We ran harmonic transition-state theory on r2SCAN+rVV10//rev-vdW-DF2 on the surface reaction Ta(HI)NI3* → TaNI3* + HI* on the N termination of ε-phase TaN(10-11) (remark: the same calculation in rev-vdW-DF2 missed its lab check on barriers; the path may rise further; only an estimate, as no saddle converged) and found that its log10 of the forward rate constant in s⁻¹ at 200 °C is 12.2, its log10 of the forward rate constant in s⁻¹ at 300 °C is 12.2, its log10 of the forward rate constant in s⁻¹ at 400 °C is 12.2 and its lg(k_rev/s⁻¹) at 300 °C, site-normalised, unit coverages is -4.5.
We ran harmonic transition-state theory on rev-vdW-DF2 on the reaction SiH4* + Cl* → SiH3* + HCl* on Ru/Si-terminated CsCl-type RuSi(110) (remark: this method missed its lab check on barriers; no saddle was found on the path) and found that its log10(k_f/s⁻¹) at 200 °C, per site at unit coverages is 6.0, its log10(k_f/s⁻¹) at 300 °C, per site at unit coverages is 7.5, its log10(k_f/s⁻¹) at 400 °C, per site at unit coverages is 8.6 and its lg(k_rev/s⁻¹) at 300 °C, site-normalised, unit coverages is 13.1.
We ran harmonic transition-state theory on rev-vdW-DF2 on the reaction RuO(chd)* → Ru(chd)* + O* on Ru(0001) (chd: 1,3-cyclohexadiene) (remark: this method missed its lab check on barriers; the barrier may be far too high, as the path may not begin at the reactant's lowest pose) and found that its log10 of the forward rate constant in s⁻¹ at 200 °C is 7.6, its log10 of the forward rate constant in s⁻¹ at 300 °C is 8.7, its log10 of the forward rate constant in s⁻¹ at 400 °C is 9.5 and its lg(k_rev/s⁻¹) at 300 °C, site-normalised, unit coverages is 6.6.
When HCN* ⟶ CN* + H* at the Si-terminated (011) facet of IrSi (lattice constants b < a < c) is calculated with harmonic transition-state theory on RPBE//rev-vdW-DF2, the log10 of the forward rate constant in s⁻¹ at 200 °C is 3.4, the log10 of the forward rate constant in s⁻¹ at 300 °C is 5.2, the log10 of the forward rate constant in s⁻¹ at 400 °C is 6.4, the lg(k_rev/s⁻¹) at 300 °C, site-normalised, unit coverages is 4.9 and the base-10 logarithm of the reactive sticking coefficient at 300 °C is -6.3.
When the reaction CCH2CH2CH(O)CHC* + O* → CCHCH2CH(O)CHC* + OH* on W(110) is calculated with harmonic transition-state theory on optB88-vdW//rev-vdW-DF2 (remark: the same calculation in rev-vdW-DF2 missed its lab check on barriers), the log10(k_f/s⁻¹) at 200 °C, per site at unit coverages is -2.0, the log10(k_f/s⁻¹) at 300 °C, per site at unit coverages is 0.7, the log10(k_f/s⁻¹) at 400 °C, per site at unit coverages is 2.5 and the lg(k_rev/s⁻¹) at 300 °C, site-normalised, unit coverages is 9.3.
We ran harmonic transition-state theory on optB88-vdW//rev-vdW-DF2 on Mo(CH2CCH2)* → Mo* + CH2CCH2* on the Mo(321) surface (remark: the same calculation in rev-vdW-DF2 missed its lab check on barriers) and found that its log10 of the forward rate constant in s⁻¹ at 200 °C is 3.8, its log10 of the forward rate constant in s⁻¹ at 300 °C is 5.4, its log10 of the forward rate constant in s⁻¹ at 400 °C is 6.4 and its lg(k_rev/s⁻¹) at 300 °C, site-normalised, unit coverages is 6.0.
When the reaction NH3* + O* → NH2* + OH* on Si-terminated C49-TiSi2(021) (axes a < c < b) is calculated with harmonic transition-state theory on optB88-vdW//rev-vdW-DF2 (remark: the same calculation in rev-vdW-DF2 missed its lab check on barriers), the log10(k_f/s⁻¹) at 200 °C, per site at unit coverages is 10.0, the log10(k_f/s⁻¹) at 300 °C, per site at unit coverages is 10.4, the log10(k_f/s⁻¹) at 400 °C, per site at unit coverages is 10.7 and the lg(k_rev/s⁻¹) at 300 °C, site-normalised, unit coverages is 5.5.
We ran harmonic transition-state theory on r2SCAN+rVV10//rev-vdW-DF2 on the reaction Co(acac)* + H* → Co* + Hacac* on Co(0001) (Hacac: acetylacetone (enol), acac: acetylacetonate) (remark: the same calculation in rev-vdW-DF2 missed its lab check on barriers; only an estimate, as no saddle converged) and found that its log10(k_f/s⁻¹) at 200 °C, per site at unit coverages is -3.4, its log10(k_f/s⁻¹) at 300 °C, per site at unit coverages is -0.5, its log10(k_f/s⁻¹) at 400 °C, per site at unit coverages is 1.5 and its lg(k_rev/s⁻¹) at 300 °C, site-normalised, unit coverages is 9.1.
We ran harmonic transition-state theory on r2SCAN+rVV10//rev-vdW-DF2 on the reaction Ni(tmeda)* → Ni* + tmeda* on Si-terminated NiSi2(111) (tmeda: tetramethylethylenediamine) (remark: the same calculation in rev-vdW-DF2 missed its lab check on barriers) and found that its log10 of the forward rate constant in s⁻¹ at 200 °C is 7.6, its log10 of the forward rate constant in s⁻¹ at 300 °C is 8.5, its log10 of the forward rate constant in s⁻¹ at 400 °C is 9.2 and its lg(k_rev/s⁻¹) at 300 °C, site-normalised, unit coverages is 9.7.
When the reaction OH* → H* + O* on Si-terminated ZrSi2(021) (axes c < a < b) is calculated with harmonic transition-state theory on RPBE//rev-vdW-DF2, the log10 of the forward rate constant in s⁻¹ at 200 °C is 2.1, the log10 of the forward rate constant in s⁻¹ at 300 °C is 4.0, the log10 of the forward rate constant in s⁻¹ at 400 °C is 5.3 and the lg(k_rev/s⁻¹) at 300 °C, site-normalised, unit coverages is -0.8.
We ran harmonic transition-state theory on optB88-vdW//rev-vdW-DF2 on the reaction CH2C(CH)CH2* → CH2C(C)CH2* + H* on Mo/N-terminated β-Mo2N(001) (remark: the same calculation in rev-vdW-DF2 missed its lab check on barriers; the program warned about an electronic state) and found that its log10 of the forward rate constant in s⁻¹ at 200 °C is 11.1, its log10 of the forward rate constant in s⁻¹ at 300 °C is 11.5, its log10 of the forward rate constant in s⁻¹ at 400 °C is 11.7 and its lg(k_rev/s⁻¹) at 300 °C, site-normalised, unit coverages is 9.3.
When COOH* ⟶ CO2* + H* at the Si-terminated (011) facet of RhSi (MnP structure type, lattice constants b < a < c) is calculated with harmonic transition-state theory on r2SCAN+rVV10//rev-vdW-DF2 (remark: the same calculation in rev-vdW-DF2 missed its lab check on barriers), the log10 of the forward rate constant in s⁻¹ at 200 °C is 5.9, the log10 of the forward rate constant in s⁻¹ at 300 °C is 7.2, the log10 of the forward rate constant in s⁻¹ at 400 °C is 8.0 and the lg(k_rev/s⁻¹) at 300 °C, site-normalised, unit coverages is 4.2.
We ran harmonic transition-state theory on r2SCAN+rVV10//rev-vdW-DF2 on the H-transfer step from adsorbed CH3CH to the Ir(211) surface, CH3CH* → CH3C* + H* (remark: the same calculation in rev-vdW-DF2 missed its lab check on barriers) and found that its log10 of the forward rate constant in s⁻¹ at 200 °C is 10.9, its log10 of the forward rate constant in s⁻¹ at 300 °C is 11.3, its log10 of the forward rate constant in s⁻¹ at 400 °C is 11.6 and its lg(k_rev/s⁻¹) at 300 °C, site-normalised, unit coverages is 4.8.
When the reaction CH2NCH* → CH2N* + CH* on Mo/Si-terminated tetragonal MoSi2(110) is calculated with harmonic transition-state theory on RPBE//rev-vdW-DF2, the log10 of the forward rate constant in s⁻¹ at 200 °C is 4.4, the log10 of the forward rate constant in s⁻¹ at 300 °C is 6.0, the log10 of the forward rate constant in s⁻¹ at 400 °C is 7.1 and the lg(k_rev/s⁻¹) at 300 °C, site-normalised, unit coverages is -5.6.
We ran harmonic transition-state theory on rev-vdW-DF2 on dissociation of adsorbed SiI2 into adsorbed SiI and an adsorbed I atom on Ni-terminated δ-Ni2Si(100) (axes b < a < c) (remark: this method missed its lab check on barriers; a bond is so stretched that an adsorbate may be little more than its pieces; the saddle has no imaginary mode on a rigid slab) and found that its log10 of the forward rate constant in s⁻¹ at 200 °C is 12.1, its log10 of the forward rate constant in s⁻¹ at 300 °C is 12.1, its log10 of the forward rate constant in s⁻¹ at 400 °C is 12.1 and its lg(k_rev/s⁻¹) at 300 °C, site-normalised, unit coverages is 8.9.
When dissociation of adsorbed PH3 into PH2* and H* on Si-terminated CoSi2(111) is calculated with harmonic transition-state theory on optB88-vdW//rev-vdW-DF2 (remark: the same calculation in rev-vdW-DF2 missed its lab check on barriers), the log10 of the forward rate constant in s⁻¹ at 200 °C is 4.1, the log10 of the forward rate constant in s⁻¹ at 300 °C is 5.6, the log10 of the forward rate constant in s⁻¹ at 400 °C is 6.8, the lg(k_rev/s⁻¹) at 300 °C, site-normalised, unit coverages is 4.1 and the base-10 logarithm of the reactive sticking coefficient at 300 °C is -1.5.
When the surface reaction Al(CH3CH(CH2)CH3)F(ads) → AlF(ads) + CH3CH(CH2)CH3(ads) on aluminum-terminated Al3Ta(110) is calculated with harmonic transition-state theory on r2SCAN+rVV10//rev-vdW-DF2 (remark: the same calculation in rev-vdW-DF2 missed its lab check on barriers; the saddle has no imaginary mode on a rigid slab), the log10 of the forward rate constant in s⁻¹ at 200 °C is 2.9, the log10 of the forward rate constant in s⁻¹ at 300 °C is 4.7, the log10 of the forward rate constant in s⁻¹ at 400 °C is 6.0 and the lg(k_rev/s⁻¹) at 300 °C, site-normalised, unit coverages is 12.5.
When the reaction Al(C2H5)2(MeCp)* → Al(C2H5)2* + (MeCp)* on Al/Sc-terminated Al3Sc(111) is calculated with harmonic transition-state theory on rev-vdW-DF2 (remark: this method missed its lab check on barriers), the log10 of the forward rate constant in s⁻¹ at 200 °C is 11.2, the log10 of the forward rate constant in s⁻¹ at 300 °C is 11.5, the log10 of the forward rate constant in s⁻¹ at 400 °C is 11.7, the lg(k_rev/s⁻¹) at 300 °C, site-normalised, unit coverages is 3.0 and the base-10 logarithm of the reactive sticking coefficient at 300 °C is 0.0.
When the Cl-transfer step from adsorbed BH2Cl to the Rh(111) surface, BH2Cl* → BH2* + Cl* is calculated with harmonic transition-state theory on rev-vdW-DF2 (remark: this method missed its lab check on barriers), the log10 of the forward rate constant in s⁻¹ at 200 °C is 8.1, the log10 of the forward rate constant in s⁻¹ at 300 °C is 8.9, the log10 of the forward rate constant in s⁻¹ at 400 °C is 9.4, the lg(k_rev/s⁻¹) at 300 °C, site-normalised, unit coverages is 5.6 and the base-10 logarithm of the reactive sticking coefficient at 300 °C is 0.0.
When the loss of one H atom from adsorbed CH4 to the Co/Si-terminated CoSi(100) surface, leaving CH3* and H* is calculated with harmonic transition-state theory on RPBE//rev-vdW-DF2 (remark: the reactant is unbound in this method, so this means little), the log10 of the forward rate constant in s⁻¹ at 200 °C is 3.7, the log10 of the forward rate constant in s⁻¹ at 300 °C is 5.0 and the log10 of the forward rate constant in s⁻¹ at 400 °C is 5.9.
We ran harmonic transition-state theory on r2SCAN+rVV10//rev-vdW-DF2 on the surface reaction CCCHO(ads) + O(ads) → CCCO(ads) + OH(ads) on Cu(111) (remark: the same calculation in rev-vdW-DF2 missed its lab check on barriers) and found that its log10(k_f/s⁻¹) at 200 °C, per site at unit coverages is 2.9, its log10(k_f/s⁻¹) at 300 °C, per site at unit coverages is 4.7, its log10(k_f/s⁻¹) at 400 °C, per site at unit coverages is 5.9 and its lg(k_rev/s⁻¹) at 300 °C, site-normalised, unit coverages is 3.0.
We ran harmonic transition-state theory on RPBE//rev-vdW-DF2 on the loss of one H atom from adsorbed CH3CCHCCH3 to the Al/Ir-terminated IrAl(110) surface, leaving CH3CCHCCH2* and H* and found that its log10 of the forward rate constant in s⁻¹ at 200 °C is 0.2, its log10 of the forward rate constant in s⁻¹ at 300 °C is 2.3, its log10 of the forward rate constant in s⁻¹ at 400 °C is 3.8 and its lg(k_rev/s⁻¹) at 300 °C, site-normalised, unit coverages is 5.9.
When the reaction SiH2CH3* → SiHCH3* + H* on Si-terminated tetragonal WSi2(112) is calculated with harmonic transition-state theory on RPBE//rev-vdW-DF2 (remark: the saddle has no imaginary mode on a rigid slab), the log10 of the forward rate constant in s⁻¹ at 200 °C is 7.0, the log10 of the forward rate constant in s⁻¹ at 300 °C is 7.8, the log10 of the forward rate constant in s⁻¹ at 400 °C is 8.3 and the lg(k_rev/s⁻¹) at 300 °C, site-normalised, unit coverages is 6.6.
We ran harmonic transition-state theory on optB88-vdW//rev-vdW-DF2 on the reaction CpH* → (Cp)* + H* on Al-terminated θ-CuAl2(001) (remark: the same calculation in rev-vdW-DF2 missed its lab check on barriers) and found that its log10 of the forward rate constant in s⁻¹ at 200 °C is 3.9, its log10 of the forward rate constant in s⁻¹ at 300 °C is 5.6, its log10 of the forward rate constant in s⁻¹ at 400 °C is 6.8, its lg(k_rev/s⁻¹) at 300 °C, site-normalised, unit coverages is 6.3 and its base-10 logarithm of the reactive sticking coefficient at 300 °C is 0.0.
We ran harmonic transition-state theory on rev-vdW-DF2 on dissociation of adsorbed CHOH into HCO* and H* on Si-terminated TaSi2(10-12) (remark: this method missed its lab check on barriers; the surface itself rearranges) and found that its log10 of the forward rate constant in s⁻¹ at 200 °C is 9.8, its log10 of the forward rate constant in s⁻¹ at 300 °C is 10.4, its log10 of the forward rate constant in s⁻¹ at 400 °C is 10.8 and its lg(k_rev/s⁻¹) at 300 °C, site-normalised, unit coverages is 4.1.
When the loss of one H atom from adsorbed RhH(PF3)3 to the Al/Rh-terminated RhAl(110) surface, leaving Rh(PF3)3* and H* is calculated with harmonic transition-state theory on RPBE//rev-vdW-DF2, the log10 of the forward rate constant in s⁻¹ at 200 °C is 12.3, the log10 of the forward rate constant in s⁻¹ at 300 °C is 12.5, the log10 of the forward rate constant in s⁻¹ at 400 °C is 12.6 and the lg(k_rev/s⁻¹) at 300 °C, site-normalised, unit coverages is 9.9.
We ran harmonic transition-state theory on optB88-vdW//rev-vdW-DF2 on dissociation of adsorbed SiH2OH into SiHOH* and H* on Si-terminated Mo3Si(110) (remark: the same calculation in rev-vdW-DF2 missed its lab check on barriers) and found that its log10 of the forward rate constant in s⁻¹ at 200 °C is 11.7, its log10 of the forward rate constant in s⁻¹ at 300 °C is 12.0 and its log10 of the forward rate constant in s⁻¹ at 400 °C is 12.2.
We ran harmonic transition-state theory on r2SCAN+rVV10//rev-vdW-DF2 on the reaction SiH2N(C(CH3)(NCH3))(CH3)* → Me-amd* + SiH2* on Sc/Si-terminated ScSi(010) (axes c < a < b) (Me-amd: N,N'-dimethylacetamidinate) (remark: the same calculation in rev-vdW-DF2 missed its lab check on barriers; the program warned about an electronic state) and found that its log10 of the forward rate constant in s⁻¹ at 200 °C is 12.5, its log10 of the forward rate constant in s⁻¹ at 300 °C is 12.5, its log10 of the forward rate constant in s⁻¹ at 400 °C is 12.6 and its lg(k_rev/s⁻¹) at 300 °C, site-normalised, unit coverages is 2.9.
When dissociation of adsorbed H2 into 2 adsorbed H atoms on Ni/Si-terminated NiSi(111) is calculated with harmonic transition-state theory on r2SCAN+rVV10//rev-vdW-DF2 (remark: the same calculation in rev-vdW-DF2 missed its lab check on barriers), the log10 of the forward rate constant in s⁻¹ at 200 °C is 8.8, the log10 of the forward rate constant in s⁻¹ at 300 °C is 8.9, the log10 of the forward rate constant in s⁻¹ at 400 °C is 8.9, the lg(k_rev/s⁻¹) at 300 °C, site-normalised, unit coverages is 0.4 and the base-10 logarithm of the reactive sticking coefficient at 300 °C is -2.1.